[DFT-PBEsol] Al3GaAs4 [Cm], neutral Al on the As site (AlAs) (site 1 of 8), 32-atom cell, μ_i = μ_i(pure element) (remark: doubtful): formation energy = 3.34 eV
[HSE12s] Al8HfSc3 [Cm], neutral Al vacancy (VAl) (site 4 of 4), 36-atom simulation cell: mean density of states in a window of roughly ±0.4 eV centred on E_F = 0.467 states/eV per atom
[DFT-HSE06] Hg [P63/mmc], (10-10) surface, 11.0 Å film (remark: doubtful: it includes the strain energy of another functional's geometry): specific surface energy = 0.06 J/m2
[MS0] AgLaO [P4/nmm], (100)-oriented surface, slab thickness = 12.0 Å (remark: doubtful: it includes the strain energy of another functional's geometry): specific surface energy = 0.59 J/m2
[DFT-PBEsol] Ti4Zr3As4 [Immm], Ge on the As site (GeAs) (8-fold site), 25% Ge substitution: mean density of states in a window of roughly ±0.4 eV centred on E_F = 0.733 states/eV per atom
[DFT-PBEsol] Y2GeCl2, neutral Cl on the Ge site (ClGe) in a sheet, 45-atom simulation cell: mean density of states in a window of roughly ±0.4 eV centred on E_F = 0.231 states/eV per atom
[DFT-HSE06] Ga4Rh5Fe [P4/mmm], (110)-oriented surface, slab thickness = 8.4 Å: magnetic moment = 0.45 μB/atom
[DFT (LDA)] ZrMg, thin (001)-oriented layer, approx. thickness: 10 Å, orientation: {100} (parent cubic basis): work function = 3.73 eV
[DFT-PBEsol] palmierite-type Nb2Ba3O8: formation energy per atom = -3.01 eV per atom
[optB88-vdW] Al3Cu4Ir3 [P-1], Ag on the Cu site (AgCu) (next to 4 Al, 4 Cu and 3 Ir), 1 of 12 replaced (remark: doubtful: it includes the strain energy of another functional's geometry): ΔE_sub = 0.39 eV
[r²SCAN+SOC] Ga2InB2P5 [R3m], As on the P site (AsP) (site 5 of 5), 1 of 15 replaced: calculated occupied-unoccupied gap = 0.105 eV
[rVV10] GaPdCoTi [F-43m], Hg on the Ga site (HgGa), 1 of 8 replaced (remark: doubtful: the cells may be in different spin or electronic states, so their differences needn't come from the stated change): total spin moment per cell = 5.85 Bohr magnetons